Calculated properties

Compound; System; Functional; Remark; Result
Ta–O bond cleavage in TaO(OH)₂-OTaO(OH)₂ (a cluster model of Ta₂O₅) by OH⁻ in aqueous solution; 1 extra explicit H2O, 1 M etchant, hydrolysis; PBE0-D3(BJ)/SMD//B3LYP-D4; "this method missed its lab check; includes the metal's uptake of water; the metal may hold too few waters; with so few waters the separated reactants lie too high, so the etchant seems too reactive; forms with a further bridge, which can be much lower, were left out"; "ΔG(separated reactants → reactant complex) at 25 °C -103.2 kJ/mol; Gibbs free energy of activation for Ta–O bond cleavage at 25 °C relative to the separated reactants -63.9 kJ/mol; ΔG(separated reactants → product complex) at 25 °C -67.9 kJ/mol"
Si-N cleavage by aqueous HF/HCl in a Si(CH₂SiH₃)(OH)₂-NHSiH₃ cluster representing SiCN; associative mechanism, 3 additional explicit waters, preformed etchant complex at 1 mol/L; r2SCAN-D4/SMD//B3LYP-D4; this method missed its lab check; "ΔG(separated reactants → reactant complex) at 25 °C 0.7 kJ/mol; Gibbs free energy change at 25 °C from the separated reactants to transition state 1 (Si-F bond-forming step) 25.4 kJ/mol; ΔG(INT) vs. separated reactants (adduct, 25 °C) -13.4 kJ/mol; ΔG_TS2 relative to the free reactants (Si-N breaking, T = 25 °C) -9.6 kJ/mol; ΔG(separated reactants → product complex) at 25 °C -73.8 kJ/mol"
cleavage of the Si–O bond in Si(OSiH₃)(CH₃)₂-OSiH₃, a molecular model of low-k organosilicate glass, by the F⁻ ion in water; 3 extra explicit H2O, [etchant] = 1 M, associative pathway; LC-ωPBE-D3(BJ)/SMD//B3LYP-D4; this method missed its lab check; "ΔG(separated reactants → reactant complex) at 25 °C 41.1 kJ/mol; ΔG(INT) vs. separated reactants (adduct, 25 °C) 76.2 kJ/mol; ΔG_TS2 relative to the free reactants (Si-O breaking, T = 25 °C) 93.9 kJ/mol; ΔG(separated reactants → product complex) at 25 °C 63.6 kJ/mol"
hydrolytic Si–O scission aided by NH₃(aq) in the Si(OSiH₃)(CH₃)₂-OSiH₃ cluster representing a low-k SiCOH dielectric; 3 extra explicit H2O, [etchant] = 1 M, associative pathway; PBE0-D3(BJ)/SMD//B3LYP-D4; this method missed its lab check; "ΔG(separated reactants → reactant complex) at 25 °C 29.7 kJ/mol; ΔG_TS1 referenced to the separate reactants (Si–O bond making and H transfer, T = 25 °C) 78.6 kJ/mol; ΔG(INT) vs. separated reactants (adduct, 25 °C) 76.5 kJ/mol; ΔG_TS2 relative to the free reactants (Si-O breaking, T = 25 °C) 86.8 kJ/mol; ΔG(separated reactants → product complex) at 25 °C 24.9 kJ/mol"
aqueous-phase reaction in which H₂O₂ oxidizes the Ge-H bond of a Ge(SiH₃)₂(OH)-H cluster used to model SiGe; extra explicit H2O: 3, etchant: 1 mol/L, reaction type: multistep oxidation; ωB97M-V/SMD//B3LYP-D4; this method missed its lab check; "ΔG(separated reactants → reactant complex) at 25 °C 20.4 kJ/mol; ΔG(separated reactants → TS1) for Ge-O formation with 3 H transfers at 25 °C 102.8 kJ/mol; ΔG(INT) vs. separated reactants (adduct, 25 °C) 93.6 kJ/mol; ΔG(separated reactants → product complex) at 25 °C -362.6 kJ/mol"
Si–O bond-breaking reaction between H2O and the organosilicate low-k model compound Si(CH₃)(OH)₂-OH in the aqueous phase; pure water, 3 explicit water molecules added, via the associative pathway; PBE0-D3(BJ)/SMD//B3LYP-D4; this method missed its lab check; "ΔG(separated reactants → reactant complex) at 25 °C 9.0 kJ/mol; ΔG(INT) vs. separated reactants (adduct, 25 °C) 110.4 kJ/mol; ΔG(separated reactants → product complex) at 25 °C 8.4 kJ/mol"
aqueous hydrolysis of the silicon model compound SiF₃-SiH₂SiH₃ at the Si-Si bond; pure water, 3 explicit water molecules added, via the associative pathway; ωB97M-V/SMD//B3LYP-D4; this method missed its lab check; "ΔG(separated reactants → reactant complex) at 25 °C 19.6 kJ/mol; ΔG_TS1 referenced to the separate reactants (Si–O bond making and H transfer, T = 25 °C) 46.7 kJ/mol; ΔG(INT) vs. separated reactants (adduct, 25 °C) 8.9 kJ/mol; relative Gibbs energy of TS2 at 25 °C (Si-Si bond cleavage and 3 H transfers, separated reactants = 0) 86.1 kJ/mol; ΔG(separated reactants → product complex) at 25 °C -90.0 kJ/mol"
Si–Si bond oxidation by H₂O₂ in the presence of NH₃ in water (SiH(SiH₃)(OH)-SiH₃ cluster model of Si); 3 more explicit waters, c(etchant) = 1 mol/L, etchant preassembled, oxidation in multiple steps; r2SCAN-D4/SMD//B3LYP-D4; this method missed its lab check; "ΔG(separated reactants → reactant complex) at 25 °C 10.7 kJ/mol; ΔG_TS1 referenced to the separate reactants (Si–O bond making and H transfer, T = 25 °C) 33.1 kJ/mol; ΔG(INT) vs. separated reactants (adduct, 25 °C) 24.4 kJ/mol; ΔG‡ of TS2 for Si–O formation with Si–Si cleavage, O–O cleavage and H transfer at 25 °C, measured from the separated reactants 19.6 kJ/mol; ΔG(separated reactants → product complex) at 25 °C -502.6 kJ/mol"
aqueous reaction of water with the AlP model cluster AlCl₂(H₂O)-PH₂ that breaks the Al–P bond; neat H₂O, hydrolytic route, 3 added explicit H₂O; ωB97M-V/C-PCM//B3LYP-D4; "this method missed its lab check; includes the metal's uptake of water; the metal may hold too few waters"; "ΔG(separated reactants → reactant complex) at 25 °C -15.3 kJ/mol; free energy of TS1 (H transfer) relative to isolated reactants at 25 °C 22.1 kJ/mol; free energy of the intermediate with respect to the isolated reactants at 25 °C (bond unbroken, no new group on the metal center except water) -83.1 kJ/mol; ΔG_TS2 relative to the free reactants (Al-P breaking, T = 25 °C) -72.1 kJ/mol; ΔG(separated reactants → product complex) at 25 °C -98.0 kJ/mol"
aqueous cleavage of the Si-H bond of SiH2(CH3)-H (a cluster model of hydrogen-rich SiC or SiCO) by HF; 3 more waters included explicitly, 1 mol dm⁻³ etchant, proceeds directly with no adduct; PBE0-D3(BJ)/SMD//B3LYP-D4; this method missed its lab check; "ΔG(separated reactants → reactant complex) at 25 °C 24.5 kJ/mol; Gibbs free energy of activation for Si–F bond formation, Si–H bond cleavage and 4 H transfers at 25 °C relative to the separated reactants 93.6 kJ/mol; ΔG(separated reactants → product complex) at 25 °C -43.9 kJ/mol"
the aqueous cleavage of the Si-N bond of SiH(OH)2-NHSiH3 (a cluster model of silicon nitride) by two HF; 3 further explicit waters, etchant at 1 mol/L, its parts already together, associative path; DLPNO-CCSD(T)/CBS//B3LYP-D4 plus ωB97M-V/SMD solvation; this method missed its lab check; "ΔG(separated reactants → reactant complex) at 25 °C 31.9 kJ/mol; Gibbs free energy change at 25 °C from the separated reactants to transition state 1 (Si-F bond-forming step) 53.5 kJ/mol; ΔG(INT) vs. separated reactants (adduct, 25 °C) -9.4 kJ/mol; ΔG(separated reactants → product complex) at 25 °C -46.0 kJ/mol"
aqueous hydrolysis of the silicon model compound Si(OH)₃-SiH₂SiH₃ at the Si-Si bond; pure water, 3 explicit water molecules added, via the associative pathway; ωB97M-V/C-PCM//B3LYP-D4; this method missed its lab check; "ΔG(separated reactants → reactant complex) at 25 °C 13.8 kJ/mol; Gibbs energy change from the separated reactants to the first intermediate (adduct) at 25 °C 56.4 kJ/mol; Gibbs free energy of TS2 (Si–Si cleavage and H transfer) relative to the separated reactants at 25 °C 96.8 kJ/mol; ΔG of the second intermediate vs. separated reactants (bond broken, new group bound to the center, 25 °C) 65.1 kJ/mol; ΔG(TS3, 2 H transfers) vs. separated reactants at 25 °C 74.7 kJ/mol; ΔG(separated reactants → product complex) at 25 °C -94.0 kJ/mol"